Calculated properties

aqueous [VO(C₆H₇O₇)(OH)(H₂O)]⁺ ion, octahedral, singlet, ligand bound by 1 alcohol O and 2 carboxyl O, protonated at carboxyl O ×3; ligand, in any protonation state: citrate | B3LYP-D4/C-PCM with 12 explicit outer waters | mean bond length from V to the ligand's alcohol O 1.830 Å | mean coordination bond length ⟨V–O(carboxyl)⟩ 2.208 Å | average V–O(oxo) bond length 1.579 Å | average V–O distance to the hydroxo ligands 1.769 Å | mean bond length ⟨V–O_w⟩ 2.000 Å | number of H-bonds donated by the solute to the outer waters 6